DFT results

crystal & system & theory & remark & result \\
\hline
a free-standing (001) film of 6 cation layers cut from polar orthorhombic (Pca21) ZrO2 & polar axis c, at +1.5% biaxial strain, with 1 × (OH⁻ added on the positive face and H⁺ added on the negative face) per 27 Å² cell & r²SCAN on r²SCAN+rVV10 geometries & not checked against measurements; rough, as the bare film leaves this phase & E(products) − E(reactants) per pair of charges put on the faces when the bare slab takes up H2O -0.811 eV \\
Pca2_1 Hf0.5Zr0.5O2 (001) slab in vacuum (3 cation layers) & polar axis c, Hf and Zr in alternate planes, with 1 × (OH⁻ added on the positive face and H⁺ added on the negative face) per 26 Å² cell & PBEsol on r²SCAN+rVV10 geometries & not checked against measurements; the bare film is only metastable & E(products) − E(reactants) per pair of charges put on the faces when the bare slab takes up H2O -3.255 eV \\
free-standing (100) slab of antipolar orthorhombic (Pbca) HfO2 with 6 cation layers & indexed on a 10.0 × 5.2 × 5.0 Å cell, with 1 NH3 taken up on each face per 26 Å² cell & one-shot HSE06 on r²SCAN+rVV10 orbitals and geometries & not checked against measurements; the bare film is only metastable & ΔE per adsorbed NH3 with respect to the clean film (negative when adsorption is favored) -1.432 eV \\